1. LiIn5Te8 (space group P-42m), neutral Te vacancy defect: r²SCAN+rVV10 M_tot(with vacancy) − M_tot(pristine) 0.00 Bohr magnetons
2. beta-TaON (space group P21/c), neutral O vacancy: r²SCAN M_tot(with vacancy) − M_tot(pristine) 0.00 Bohr magnetons
3. NaAsS2 (space group R-3), neutral S vacancy defect: r²SCAN M_tot(with vacancy) − M_tot(pristine) 0.00 Bohr magnetons
4. Aurivillius-phase Bi2W2O9 (space group Pbcn), neutral W vacancy defect: r²SCAN M_tot(with vacancy) − M_tot(pristine) 0.00 Bohr magnetons
5. Li2Ag6Al (space group P42/mnm), neutral Li vacancy defect: r²SCAN M_tot(with vacancy) − M_tot(pristine) 0.00 Bohr magnetons
6. NaGeTaO5 (space group C2/c), neutral O vacancy defect: HSE06 M_tot(with vacancy) − M_tot(pristine) 0.00 Bohr magnetons
7. CsTeSe3 (space group P21/c), neutral Se vacancy: r²SCAN+rVV10 M_tot(with vacancy) − M_tot(pristine) 0.00 Bohr magnetons
8. molybdenum disulphide (space group P63/mmc), neutral S vacancy defect: HSE06+D3 M_tot(with vacancy) − M_tot(pristine) 0.00 Bohr magnetons
9. SrPd6Sb4 (space group P-6m2), neutral Sb vacancy defect: r²SCAN M_tot(with vacancy) − M_tot(pristine) 0.00 Bohr magnetons
10. orthorhombic lithium superoxide, neutral Li vacancy defect: r²SCAN M_tot(with vacancy) − M_tot(pristine) 0.73 Bohr magnetons
11. zircon-type gadolinium vanadate, neutral vanadium vacancy defect: r²SCAN+U M_tot(with vacancy) − M_tot(pristine) 1 Bohr magnetons
12. γ′-Fe3PtN, neutral N vacancy defect: r²SCAN M_tot(with vacancy) − M_tot(pristine) 0.82 Bohr magnetons
13. defect chalcopyrite HgGa2Te4 (space group I-4), neutral Ga vacancy: r²SCAN+rVV10 M_tot(with vacancy) − M_tot(pristine) 1 Bohr magnetons
14. baddeleyite-type NbON (space group P21/c), neutral Nb vacancy: r²SCAN M_tot(with vacancy) − M_tot(pristine) 1 Bohr magnetons
15. ZnHf3N2 (space group P63/mmc), neutral Zn vacancy defect: r²SCAN M_tot(with vacancy) − M_tot(pristine) 0.00 Bohr magnetons
16. ZnAl4As4Se (space group R3m), neutral Zn vacancy: r²SCAN+rVV10 M_tot(with vacancy) − M_tot(pristine) 0.86 Bohr magnetons
17. orthorhombic perovskite SmRhO3, neutral O vacancy defect: r²SCAN (remark: 4f moments left out) M_tot(with vacancy) − M_tot(pristine) 0.00 Bohr magnetons
18. eulytine (bismuth orthosilicate), neutral Si vacancy defect: r²SCAN M_tot(with vacancy) − M_tot(pristine) 0.00 Bohr magnetons
19. AgMg2GaTe4 (space group I-42m), neutral Te vacancy defect: r²SCAN+rVV10 M_tot(with vacancy) − M_tot(pristine) 0.00 Bohr magnetons
20. CdAl4As3PSe (space group R3m), neutral Al vacancy defect: r²SCAN M_tot(with vacancy) − M_tot(pristine) 1 Bohr magnetons
21. Cd2ZnS3 (space group Imm2), neutral Zn vacancy defect: r²SCAN M_tot(with vacancy) − M_tot(pristine) 0.00 Bohr magnetons
22. HfSnO4 (space group P2/c), neutral O vacancy defect: HSE06 M_tot(with vacancy) − M_tot(pristine) 0.00 Bohr magnetons
23. CuZn2GaTe4 (space group I-42m), neutral Cu vacancy defect: r²SCAN+rVV10 M_tot(with vacancy) − M_tot(pristine) 0.00 Bohr magnetons
24. Mg3Rh2Cd3 (space group R3m), neutral Mg vacancy defect: r²SCAN M_tot(with vacancy) − M_tot(pristine) 0.00 Bohr magnetons
25. huanzalaite (magnesium tungsten oxide), neutral W vacancy defect: r²SCAN M_tot(with vacancy) − M_tot(pristine) 0.00 Bohr magnetons
26. Nb2Te2Se (space group C2/m), neutral Se vacancy: r²SCAN M_tot(with vacancy) − M_tot(pristine) 0.74 Bohr magnetons
27. Ni2Mn3O8 (space group R-3m), neutral Ni vacancy: r²SCAN+U M_tot(with vacancy) − M_tot(pristine) 0.00 Bohr magnetons
28. SrGa2Te4 (space group Cccm), neutral Te vacancy defect: r²SCAN+rVV10 M_tot(with vacancy) − M_tot(pristine) 0.00 Bohr magnetons
29. LaSnBi (space group Cmcm), neutral Bi vacancy defect: r²SCAN+rVV10 M_tot(with vacancy) − M_tot(pristine) 0.00 Bohr magnetons
30. Y3Ag2Zn9 (space group Immm), neutral Zn vacancy defect: r²SCAN+rVV10 M_tot(with vacancy) − M_tot(pristine) 0.00 Bohr magnetons